{"formula": "Sn_BV_N in an unsupported honeycomb BN monolayer (h-BN)", "xc": "rev-vdW-DF2", "remark": "such values missed their lab check", "(+/0) donor level above the valence band [eV]": -0.37, "absolute (+1/0) transition level (vacuum level = 0) [eV]": -6.34, "(0/-) acceptor level above the valence band [eV]": 3.78, "absolute (0/-1) transition level (vacuum level = 0) [eV]": -2.19}
{"formula": "ZnTe", "sg": "F-43m", "case": "interstitial Co", "xc": "DD-RSH-CAM", "remark": "a lower state may be missing; spin-orbit coupling matters here, and is left out; less sure for a partly filled d or f shell; this method missed its lab check", "(2+/+) double donor level above the valence band [eV]": 0.31, "(2+/+) double donor level below the conduction band [eV]": 2.50}
{"formula": "a-In–Ga–Zn–O with cation ratio In:Ga:Zn = 10:1:1", "case": "In atom (bonded to 5 O; 3.64 Å from the defect) at an O vacancy holding two H (charge +2; as one H on metal and a hydroxyl; the missing O was bonded to 3 In; nearest metals In at 1.8 Å, In at 2.3 Å, In at 2.3 Å, In at 3.2 Å and In at 3.6 Å)", "xc": "r2SCAN", "remark": "such values missed their lab check, which had only other elements; a learned potential made the glass", "C_Q (e²qQ/h) of ¹¹⁵In [MHz]": -232, "EFG asymmetry parameter η": 0.71}
{"formula": "a-In–Ga–Zn–O with cation ratio In:Ga:Zn = 3:1:2", "case": "O atom (bonded to 2 In and 1 Ga at 1.83 to 2.43 Å), defect-free, melt-quenched sample 3", "xc": "HSE06 on r²SCAN geometries", "remark": "such values missed their lab check; a learned potential made the glass", "oxygen-17 quadrupolar coupling C_Q [MHz]": 6.45}
{"formula": "amorphous Si4O5N2", "case": "one H2O molecule", "xc": "transition-state theory on r²SCAN+rVV10", "remark": "not checked against measurements; a learned potential made the glass; for the intact gas, which may also react with the glass; uncertain by an order of magnitude or more; a real film may be far more permeable; in some cells a lower path may be missing, or the top is approximate, as no saddle converged", "log10 permeability in mol/(m s Pa) at 200 °C (dilute-gas limit, median of 5 cells)": -23.5, "log10 permeability in mol/(m s Pa) at 400 °C (dilute-gas limit, median of 5 cells)": -21.1, "log10 permeability in mol/(m s Pa) at 900 °C (dilute-gas limit, median of 5 cells)": -18.4}
{"formula": "dimerized (100) face of Si0.5Ge0.5 (2×1 reconstruction, every dimer atom singly Cl-terminated)", "case": "PCl3 adsorbed, lateral cell area: 1.22 nm²", "xc": "optB88-vdW//r²SCAN+rVV10", "remark": "not checked against measurements; one random arrangement of the alloy", "adsorption energy for molecular (undissociated) adsorption, negative if favourable [eV]": -0.40}
{"formula": "pristine Ru(0001)", "case": "reaction MoO2Cl2 → MoO2Cl2* (between the inhibitors) at a full inhibitor layer of (dimethylamino)trimethylsilane (bound by SiMe3(NMe2) → SiC5H14N* + ½ H2; 1.9 per nm²), surface cell area 1.57 nm², p = 10 Pa", "xc": "transition-state theory on rev-vdW-DF2//r²SCAN+rVV10", "remark": "not checked against measurements; a lower path may exist; from a constrained structure, not a true saddle; the inhibitors move aside, over an unknown barrier; the product can fall back, so it assumes a further step that takes 1 s; the top may be a constrained point on the way into the layer; with estimated vibrations", "lg(r_net / s⁻¹) per site, competing pathways excluded, T = 250 °C": 1.9, "lg(r_net / s⁻¹) per site, competing pathways excluded, T = 400 °C": 1.2, "lg(r_net / s⁻¹) per site, competing pathways excluded, T = 550 °C": -1.0}
{"formula": "a-InGaZnO4", "case": "In atom (bonded to 5 O; 3.19 Å from the defect) at interstitial H (charge -1; as H on metal; nearest metals Zn at 1.7 Å, In at 1.8 Å, Ga at 2.9 Å, Zn at 3.0 Å and In at 3.2 Å)", "xc": "r2SCAN", "remark": "such values missed their lab check, which had only other elements; a learned potential made the glass; usually not the lowest form at this charge; includes a lasting rearrangement of the glass", "C_Q (e²qQ/h) of ¹¹⁵In [MHz]": -229, "EFG asymmetry parameter η": 0.23}
{"formula": "hydroxylated (0001) surface of α-Al2O3 at a bridging OH coverage of 15.3 nm⁻²", "case": "band of the O-H stretch of OH bonded to two Al (mixed with the O-H stretch of weakly hydrogen-bonded OH bonded to two Al; one mode per cell) at the reacting site after the step O-H* + SiH2Cl2 → O-SiH2Cl* + HCl, lateral cell size 1.4 nm²", "xc": "PBEsol", "remark": "not checked against measurements; the product may have lower forms; rough, from few k-points", "in-plane infrared intensity Ix + Iy per cell [km/mol]": 160}
{"formula": "rhodium aluminide (RhAl)", "sg": "Pm-3m", "case": "off-center substitutional H at the Al site", "xc": "RPBE", "remark": "not checked against measurements", "relative formation energy of H (most stable site = 0) under extreme Rh-rich conditions, at which a native defect forms at no energy cost [eV]": 0.00, "relative formation energy of H (most stable site = 0) under extreme Al-rich conditions, at which a native defect forms at no energy cost [eV]": 1.46, "relative formation energy of H (most stable site = 0) at chemical potentials midway between the two limits [eV]": 0.02}
{"formula": "Sn-doped In2O3 (Ia-3, 4.8×10²⁰ cm⁻³, 1.56% of In sites substituted)", "case": "uncharged dopants in a regular array, each next to 6 oxygen atoms, r2SCAN lattice as before doping, point symmetry -3 at the dopant, SOC ignored", "xc": "r2SCAN", "remark": "the same calculation in HSE06 missed its lab check; another form is close in energy, and other methods may prefer it", "calculated band gap change of the undoped host at the same electron concentration in a jellium background [eV]": -0.009, "absorption-edge upshift ΔE (undoped host + jellium, same electron concentration n) [eV]": 0.846, "conductivity effective mass of the undoped host with an equal electron concentration in jellium [m₀]": 0.329, "unscreened ωp of the jellium-compensated pristine host at equal electron concentration [eV]": 1.41}
{"formula": "amorphous oxide of Ga and Zn in the atomic ratio 1:5", "case": "O atom (neighbours Zn at 1.89 Å (which has 2 O), Zn at 1.97 Å (4 O), Zn at 2.00 Å (4 O), Zn at 2.12 Å (4 O); 3.31 Å from the defect) at an O vacancy (charge +1; the missing O was bonded to 4 Zn; nearest metals Zn at 1.7 Å, Zn at 1.9 Å, Zn at 2.1 Å, Zn at 2.5 Å and Zn at 3.4 Å)", "xc": "HSE06 on r²SCAN geometries", "remark": "not checked against measurements; a learned potential made the glass; this form is never the stable one in HSE06", "A_iso(¹⁷O) [MHz]": -35.9, "¹⁷O hyperfine coupling Axx (smallest-magnitude principal value) [MHz]": -21.8, "principal ¹⁷O hyperfine coupling constant of intermediate magnitude [MHz]": -22.3, "¹⁷O hyperfine coupling Azz (largest-magnitude principal value) [MHz]": -63.6}